Simulation summary

Formula; Symmetry; Case; Theory; Remark; Result
wurtzite gallium nitride; P63mc, #186; fluorine interstitial (F(i)), charge +1, no free-carrier scattering, averaged over directions; r²SCAN + T-matrix and Boltzmann transport; "this method missed its lab check on dopants that give free carriers; the defect's scattering is probably a little low; rough, as an atom is too loosely held to be harmonic; its structure depends on the supercell's size"; "defect density threshold for 10% suppression of κph at T = 300 K 5.2e+18 cm⁻³; defect density threshold for 50% suppression of κph at T = 300 K 7.1e+19 cm⁻³"
wurtzite zinc oxide; P63mc, #186; cerium substituting for zinc (Ce(Zn)), charge +2, no free-carrier scattering, averaged over directions; PBEsol (partly with r²SCAN force constants) + T-matrix and Boltzmann transport; "the same calculation in r2SCAN missed its lab check on dopants that give free carriers; the defect's scattering is probably a little low"; "defect density threshold for 10% suppression of κph at T = 300 K 4.5e+18 cm⁻³; defect density threshold for 50% suppression of κph at T = 300 K 8.4e+19 cm⁻³"
zinc-blende ZnSe; -; boron substituting for selenium (B(Se)), charge -1, 2 unpaired electrons, no free-carrier scattering; r²SCAN + T-matrix and Boltzmann transport; "this method missed its lab check on dopants that give free carriers; the defect's scattering is probably a little low; leaves out scattering by the defect's spin or reorientation"; "defect density threshold for 10% suppression of κph at T = 300 K 3.4e+19 cm⁻³; defect density threshold for 50% suppression of κph at T = 300 K 5.3e+20 cm⁻³"
beta-gallium oxide; C2/m, #12; iron substituting for gallium (Fe(Ga)), octahedral Ga site, charge +1, 2 unpaired electrons, no free-carrier scattering, averaged over directions; r²SCAN + T-matrix and Boltzmann transport; "this method missed its lab check on dopants that give free carriers; the defect's scattering is probably a little low; leaves out scattering by the defect's spin or reorientation; the change in the bonds probably reaches beyond the atoms calculated"; defect density threshold for 10% suppression of κph at T = 300 K 2.1e+20 cm⁻³
4H-silicon carbide; -; niobium substituting for silicon (Nb(Si)), 4H polytype, quasi-cubic (k) Si site, charge -1, 2 unpaired electrons, no free-carrier scattering, averaged over directions; r²SCAN + T-matrix and Boltzmann transport; "this method missed its lab check on dopants that give free carriers; the defect's scattering is probably a little low; leaves out scattering by the defect's spin or reorientation; rough, as its electronic state depends on the k-points"; "defect density threshold for 10% suppression of κph at T = 300 K 1.6e+18 cm⁻³; defect density threshold for 50% suppression of κph at T = 300 K 4.4e+19 cm⁻³"